First-principles data

We ran ωB97X-D3(BJ) on the transition state of the gas-phase abstraction Al(CH3CH(CH3)O)(CH3)2 + Cl → Al(CH3CH(CH3)O)(CH2)(CH3) + HCl (on the doublet potential energy surface) and found that its r(C–H) for the bond being broken is 1.70 Å, its Mayer bond order of the scissile carbon–hydrogen bond is 0.21, its r_Cl–H (forming bond) is 1.38 Å and its Mayer bond order between the bond-forming Cl and H atoms is 0.73.